C1 Ga1 Nb3 [Cmcm], (011) slab by r2SCAN → specific surface energy 2.5 J m⁻²
Ag1 Cu1 Ge1 Mg1 Te4 [I-4], (116) slab by r²SCAN+rVV10 → specific surface energy 0.5 J m⁻²
C4 Sc1 Zr3 [Pm-3m], (100) slab by r2SCAN → specific surface energy 1.7 J m⁻²
P2 S1 Y4 [R-3m], (01-18) slab by r2SCAN → specific surface energy 0.8 J m⁻²